{"formula": "Re grown pseudomorphically on the clean (100) surface of cubic TaN", "xc": "rev-vdW-DF2", "remark": "the same calculation in r2SCAN+rVV10 missed its lab check on wetting; depends on the slab's thickness, as the crystal is unstable; includes a change of the substrate itself; a soft, vacancy-free slab, unlike the real crystal", "differential formation energy per atom of monolayer 2 (reference: unstrained bulk metal) [eV]": -0.57}